DFT results

amorphous GaGeTeSe (atomic ratio Ga:Ge:Te:Se = 17:14:12:57) by r2SCAN+rVV10 (remark: a learned potential made the glass; this method failed its lab check; its conductivities tend to be low) → Allen-Feldman thermal conductivity (100 K) 0.137 W/(m K), Allen-Feldman thermal conductivity (150 K) 0.145 W/(m K), Allen-Feldman thermal conductivity (200 K) 0.149 W/(m K), Allen-Feldman thermal conductivity (250 K) 0.151 W/(m K), Allen-Feldman thermal conductivity (400 K) 0.153 W/(m K), Allen-Feldman thermal conductivity (500 K) 0.154 W/(m K)
S61Sb21Si18 glass by r2SCAN+rVV10 (remark: a learned potential made the glass; this method failed its lab check; its conductivities tend to be low) → Allen-Feldman thermal conductivity (100 K) 0.132 W/(m K), Allen-Feldman thermal conductivity (150 K) 0.146 W/(m K), Allen-Feldman thermal conductivity (200 K) 0.155 W/(m K), Allen-Feldman thermal conductivity (250 K) 0.160 W/(m K), Allen-Feldman thermal conductivity (400 K) 0.167 W/(m K), Allen-Feldman thermal conductivity (500 K) 0.170 W/(m K)
amorphous Hf27.3Zr6O66.7 by r2SCAN+rVV10 (remark: a learned potential made the glass; this method failed its lab check; its conductivities tend to be low) → Allen-Feldman thermal conductivity (600 K) 1.05 W/(m K)
amorphous Si27.5Na11.8O60.8 by r2SCAN+rVV10 (remark: a learned potential made the glass; this method failed its lab check; its conductivities tend to be low) → Allen-Feldman thermal conductivity (600 K) 0.980 W/(m K)
amorphous AsSbSe (atomic ratio As:Sb:Se = 22:34:44) by r2SCAN+rVV10 (remark: a learned potential made the glass; this method failed its lab check; its conductivities tend to be low) → Allen-Feldman thermal conductivity (100 K) 0.145 W/(m K), Allen-Feldman thermal conductivity (150 K) 0.154 W/(m K), Allen-Feldman thermal conductivity (200 K) 0.157 W/(m K), Allen-Feldman thermal conductivity (250 K) 0.159 W/(m K), Allen-Feldman thermal conductivity (400 K) 0.161 W/(m K), Allen-Feldman thermal conductivity (500 K) 0.162 W/(m K)
amorphous Sb6TeSe3 by r2SCAN+rVV10 (remark: a learned potential made the glass; this method failed its lab check; its conductivities tend to be low) → Allen-Feldman thermal conductivity (100 K) 0.167 W/(m K), Allen-Feldman thermal conductivity (150 K) 0.175 W/(m K), Allen-Feldman thermal conductivity (200 K) 0.178 W/(m K), Allen-Feldman thermal conductivity (250 K) 0.179 W/(m K), Allen-Feldman thermal conductivity (400 K) 0.181 W/(m K), Allen-Feldman thermal conductivity (500 K) 0.181 W/(m K)
amorphous Ti28Pb2.7W2.7O66.7 by r2SCAN+rVV10 (remark: a learned potential made the glass; this method failed its lab check; its conductivities tend to be low) → Allen-Feldman thermal conductivity (600 K) 1.17 W/(m K)
amorphous Hf60Al20Zr14Si6 oxide by r2SCAN+rVV10 (remark: a learned potential made the glass; this method failed its lab check; its conductivities tend to be low) → Allen-Feldman thermal conductivity (600 K) 0.984 W/(m K)